crystal; space group; case; method; calculated minimum vertical band gap [eV]
Sn2GeSi; P-4m2; +1% [110] uniaxial strain, lateral dimensions fixed; PBE0; 1.133
B6N5P; Cm; under biaxial strain of +2% in the (010) plane, other dimensions fixed; GFN1-xTB (tight binding); 3.324
La2Cl3Br3; Pm; +1.8% shear strain between [010] and [001]; PBE0; 5.722
Zn5Ge3O8; Cm; at a pressure of 1 GPa; GLLB-SC; 1.936